| Crystal | Symmetry | Case | Theory | Remark | Result |
|---|---|---|---|---|---|
| otherwise hydrogen-terminated 4H-SiC(000-1) surface with steps one bilayer high | - | reaction H2O(g) → OH* + H* (dissociative adsorption; OH goes to the Si atom and H to the C atom) at an atom of a step's edge and a top atom bonded to it (bare Si and bare C), 2.62 nm² simulation cell | transition-state theory on HSE06-D3(BJ)//r²SCAN+rVV10 | r2SCAN+rVV10 missed its lab check on barriers | log10 r (r in s⁻¹ per free site), from the gas phase at 1 Torr and 1350 °C 4.7; log10 r (r in s⁻¹ per free site), from the gas phase at 1 Torr and 1600 °C 4.5; log10(k/s⁻¹) from the adsorbed state at 1350 °C 12.6; log10(k/s⁻¹) from the adsorbed state at 1600 °C 12.6 |
| bare Co(0001) slab | - | surface Co atom (bonded to 9 Co, and to F of the adsorbate; 0.1 Å above the adsorbate-free surface's top heavy atom; one of 4 alike) beside reacted XeF2 (split into Xe (with no bond to the surface) and 2 × F (on Co)), adsorbed at a surface density of 1.19 × 10¹⁴ per cm² | r²SCAN on r²SCAN+rVV10 geometries | other products may be lower | Bader charge on Co in the ground state 0.20 e; QTAIM charge of Co in the presence of the core hole, including the hole's charge 0.06 e; Co local magnetic moment (spin part, ground state) 1.95 μB; on-site spin magnetic moment μs of Co (XPS final state, with core hole) 0.60 μB |
| YAuSn | No. 186 | relaxed using the r2SCAN functional | HSE06 + Boltzmann transport with a constant relaxation time | the same calculation in r2SCAN missed its lab check on Hall coefficients for a constant mean free path; the mean Hall coefficient's sign depends on the scattering that is assumed | low-field ordinary Hall constant at 295 K for a field applied along the a direction (positive if hole-like) 131 ×10⁻¹⁰ m³/C; weak-field ordinary Hall constant at 295 K for a c-axis field (positive if hole-like) 193 ×10⁻¹⁰ m³/C; 295 K ordinary Hall coeff. (low field, avg. over directions, − for electrons, + for holes) 151 ×10⁻¹⁰ m³/C |
| interstitial H in amorphous In-Ga-Zn oxide (In:Ga:Zn = 5:1:6) | - | 162-atom sample no. 1, Fermi level at the conduction band minimum, against ½H2 | HSE06 (relaxed in HSE06) | a learned potential made the glass; not checked against measurements; the trap may ionise in a larger cell; includes a lasting rearrangement of the glass | formation energy of a hydroxyl with two nearby trapped electrons at the most stable site in charge state -1 0.42 eV |
| O monovacancy close to the am-SiO2/beta-Ga2O3(-201) heterointerface | - | 1.4 Å from interface 1 in a-SiO2, coordinated by 2 Si | TASK | one site in one model; shallow levels aren't counted | stable charge with the Fermi level at the VBM of β-Ga2O3 2 e; stable charge with the Fermi level at the CBM of β-Ga2O3 0.00 e |
| reaction Ru(cymene)(chd)* → Ru(chd)* + cymene* on Ru(0001) precovered with 0.6 cymene per nm² | - | 1.59 nm² cell, chd: 1,3-cyclohexadiene, cymene: p-cymene | harmonic transition-state theory on optB88-vdW//rev-vdW-DF2 | the same calculation in rev-vdW-DF2 missed its lab check on clean surfaces' barriers; the barrier may be too high, as the path starts above the reactants' lowest state; any barrier to entering the layer is left out; may be too fast, as any rise to the separated fragments isn't counted | log10 γ (reaction probability per gas-phase collision with the surface, no blocking by the layer, 300 °C) -0.1 |
| single Zn atom on free-standing graphene with a four-atom hole made by removing one C and the three atoms bonded to it, whose 6 rim atoms each carry one H | - | relaxed adsorbed position, 74 atoms per periodic cell of the sheet | r²SCAN+rVV10 | - | WF, atom side 4.29 eV |
| polar orthorhombic (Pca21) HfO2 with Lu on 6.25% of the cation sites and compensating vacancies on 1.56% of the O sites | - | zero pressure, one Hf30Lu2O63 SQS | DFT-HSE06 | - | tr(ε^S)/3 (static, relative) 20.7; static dielectric constant along the long a axis at fixed strain 18.2; constant-strain static dielectric constant, b-axis component 21.9; static dielectric constant parallel to the polarization axis c at constant strain 21.8 |